non-crystalline InGaZnO4, O atom (bonded to 1 In, 2 Ga and 1 Zn; 2.74 Å from the defect) at an O vacancy (charge +2; the missing O was bonded to 2 In and 2 Ga; nearest metals Ga at 2.2 Å, In at 2.3 Å, Ga at 2.3 Å, In at 2.7 Å and Zn at 3.0 Å)
functional: HSE06 on r2SCAN geometries
remark: such values missed their lab check; a learned potential made the glass; includes a lasting rearrangement of the glass
quadrupole coupling C_Q of ¹⁷O: -3.48 MHz